Simulation summary

Sn at the (10-11)[1-210] symmetric tilt grain boundary in hcp Ru, one solute atom per 0.66 nm² by RPBE (remark: only its sign in r2SCAN was checked against measurements) => free-surface minus interface segregation energy per solute atom (Rice-Wang, negative = embrittling), with the most stable site on either fracture surface -2.28 eV
an antiparallel bilayer of CdI2-type CaCl2 on InSe in AbbA AcB stacking, sites lettered from the bottom, anions in capitals, strained to a common lattice by HSE06-D3(BJ) on r2SCAN+rVV10 geometries (remark: not checked against measurements) => ΔV (top vacuum − bottom vacuum) 53.8 mV
gaseous TiPhCl3 by PBE0-D3(BJ) => electric dipole moment 3.03 D, HOMO energy, E_HOMO -7.88 eV, calculated E_LUMO − E_HOMO 4.73 eV, ZPE correction to the electronic energy 248.1 kJ/mol, S⦵(298 K) 451 J/(mol K), ω of the strongest IR band (harmonic) 506 1/cm
monoclinic HfO2 (P21/c), interstitial Ni, charge +3, spin 1/2, about C1 symmetry, nucleus: O with 1 Ni at 1.83 Å and 3 Hf at 2.18 to 2.28 Å, 1.83 Å from the atom with the most spin by r2SCAN on HSE06 geometries (remark: in a test radical the isotropic part was over 25% off the all-electron value) => isotropic ¹⁷O hyperfine constant A_iso -3.44 MHz, anisotropic ¹⁷O hyperfine coupling constant b (A∥ = a + 2b) 3.40 MHz
diamond cubic silicon (No. 227), Ge–Cr defect pair (Ge_Si–Cr_i), charge +1, spin 5/2, about C2v symmetry, nucleus: Si with 4 Si at 2.35 to 2.36 Å, 4.53 Å from the atom with the most spin, mean of 4 alike by HSE (remark: the isotropic part lacks core polarization) => ²⁹Si isotropic hyperfine coupling constant -2.28 MHz, b(²⁹Si) (A∥ = a + 2b) -0.20 MHz
scandium-doped wurtzite AlN (25% of cation sites), stress-free, one quasi-random Al36Sc12N48 cell, uniform polarization reversal through the layered hexagonal structure by r²SCAN (remark: the same calculation in r2SCAN+rVV10 missed its lab check; real films switch at far lower fields) => intrinsic coercive field from the maximum slope of the switching path, forward 18.5 MV/cm, homogeneous-switching coercive field from the path's steepest slope, backward 17.8 MV/cm
InGaZnO4 (space group R3m) doped with 1.4×10²¹ cm⁻³ W on 11.1% of the Zn sites, crystal with Ga and Zn in separate layers, periodic array of neutral dopants, at the undoped r2SCAN lattice, site symmetry m, no spin-orbit coupling by TASK on r2SCAN geometries (remark: not checked against measurements; one dopant per cell can't show mixed charge states) => number of free electrons per dopant atom 2
amorphous InGaZnO4 (cooled at 270 K/ps), In atom (with a share of the trapped electrons; neighbours O at 2.10, 2.19 and 2.23 Å; nearest metal Zn at 2.65 Å; 2.6 Å from the defect) at interstitial H (charge -1; as a hydroxyl; nearest metals Ga at 2.4 Å, In at 2.6 Å, In at 2.6 Å, Zn at 3.0 Å and Ga at 3.2 Å) by LAK ΔSCF on r2SCAN geometries (remark: not checked against measurements; a learned potential made the glass; it may ionize in a larger cell; metals trap two of the electrons, and in HSE06 such forms are almost never as stable as charge +1; includes a lasting rearrangement of the glass; without the cell's charged background, about 0.2 eV higher per unit of positive charge) => XPS chemical shift ΔE_b of the In 3d level relative to its mean in the defect-free film -0.77 eV
RuAl (Pm-3m), Al on Ru's site by PBEsol + dilute-defect thermodynamics with r2SCAN vibrations (remark: not checked against measurements; uses lower magnetic states in which it wasn't relaxed) => log10 of the equilibrium defect concentration per lattice site at 400 °C in the stoichiometric crystal -8.1, lg c_d at thermal equilibrium, 400 °C, +0.2 at.% Al off stoichiometry, c_d per lattice site -2.7, lg c_d at thermal equilibrium, 400 °C, +0.2 at.% Ru off stoichiometry, c_d per lattice site -13.4
NiSi (nickel monosilicide) (No. 62), Pd diffusing by the vacancy mechanism, on Si's site, paired with a vacancy of Si, axes b < a < c, rich limits set by the pure elements or spontaneous vacancies, ignoring other compounds by RPBE on r2SCAN geometries (remark: the same calculation in r2SCAN missed its lab check; may not be converged with the cell's size; an upper bound; diffusion in real samples may be far faster) => activation energy of diffusion with equilibrium vacancies, Ni-rich 1.79 eV, activation energy of diffusion with equilibrium vacancies, Si-rich 2.72 eV
crystalline germanium (Fd-3m) with 2.0×10²⁰ cm⁻³ of carbon impurities occupying 0.463% of the lattice sites, periodic array of neutral dopants, at the undoped r2SCAN lattice, no spin-orbit coupling, conduction band edge taken at L by TASK on r2SCAN geometries (remark: not checked against measurements) => rms electron–defect scattering matrix element of the dopant multiplied by supercell volume Ω, for q = 1.11 Å⁻¹ at 0.03 eV from the conduction band edge 160 eV Å³
non-crystalline In–Ga–Zn oxide with [In]:[Ga]:[Zn] = 1:3:2, O atom (bonded to 1 In and 2 Ga; 3.39 Å from the defect) at an O vacancy holding one H (charge -1; as H on metal; the missing O was bonded to 2 In, 1 Ga and 1 Zn; nearest metals Ga at 1.8 Å, In at 1.9 Å, Zn at 2.6 Å, In at 3.0 Å and Ga at 3.6 Å) by LAK on r2SCAN geometries (remark: such values missed their lab check; a learned potential made the glass; it may ionize in a larger cell; metals trap two of the electrons, and in HSE06 such forms are almost never as stable as charge +1) => ¹⁷O quadrupolar coupling constant C_Q 4.19 MHz
amorphous Al2O3 with 7.2 OH per nm², reaction O-H* + MoCl5 → O-MoCl4* + HCl at a full inhibitor layer of butyltrihydroxysilane (bound by Si(nBu)(OH)3 + OH* → SiC4H11O3* + H2O; 3.6 per nm²), less one molecule per cell,, 1.11 nm² cell, gas at 10 Pa by transition-state theory on r2SCAN+rVV10 (remark: not checked against measurements; a product has no bond to the surface, and might desorb; an unconfirmed saddle; one patch of a glass that a learned potential made; the reference layer relaxed to a lower form; the separated products may be too high; the slab has a lower form; with estimated vibrations) => log10(r_net / s⁻¹) per site at 250 °C, competing reactions neglected 4.1, log10(r_net / s⁻¹) per site at 400 °C, competing reactions neglected 4.1, log10(r_net / s⁻¹) per site at 550 °C, competing reactions neglected 4.0
dried amorphous SiO2 substrate with exposed, strained silicon sites and 1.4 × 10¹⁴ free OH groups per cm², surface O atom (bonded to H and Si, and to Al of the adsorbate; 0.3 Å below the adsorbate-free surface's top heavy atom) beside intact adsorbed AlCl3, coverage 0.69 per nm² by r2SCAN on r2SCAN+rVV10 geometries (remark: one small patch, and a learned potential made the glass; the surface is metastable, as it has a lower form; at best metastable, as a reacted form is lower) => Bader atomic charge q(O) in the electronic ground state -1.53 e, atoms-in-molecules (AIM) charge on O with the core vacancy present and its charge counted -1.05 e
the gas-phase dissociative electron attachment e⁻ + AsO2I → AsOI⁻ + O by CCSD(T)//ωB97X-D3(BJ) (remark: not checked against measurements) => thermodynamic threshold (T = 0 K) 1.17 eV
GaAs (F-43m) with Zn on 3.7% of the Ga sites (8.1×10²⁰ cm⁻³), periodic array of neutral dopants, at the undoped r2SCAN lattice, no spin-orbit coupling by TASK on r2SCAN geometries (remark: the same calculation in HSE06 missed its lab check) => energy upshift ΔE of the fundamental absorption edge 0.421 eV, m*_opt (holes) 0.409 mₑ, unscreened free-carrier plasma energy 1.66 eV